Computed values

At the HSE06-D3(BJ)//r2SCAN+rVV10 level, the etch step (*O)2SiF2 + CH2F2(g) → (*O)SiF3 + *OCH2F (CH2F2 breaking the Si-O back bond) on OH-terminated α-quartz SiO2(0001) (geminal silanols, 9.7 OH/nm²) (simulation cell of 1.44 nm²) (remark: not checked against measurements) shows an energy change on adsorption of the intact reactant (negative if bound) of -0.32 eV, a ΔE (separated reactants → product) of 1.56 eV and a net energy change from non-interacting reactants to product at the preferred site among those tested of 0.67 eV. At the HSE06-D3(BJ)//r2SCAN+rVV10 level, the reaction SiHCl(g) + H* → SiH2Cl* (insertion in a surface bond) at a surface Si atom at a step's edge on H-covered Si(001)-2×1 with unrebonded SB steps (4.73 nm² cell) (remark: not checked against measurements) shows an energy of adsorption before reaction, with negative values for bound states of -0.96 eV and a reaction energy ΔE, separated reactants → product of -2.52 eV.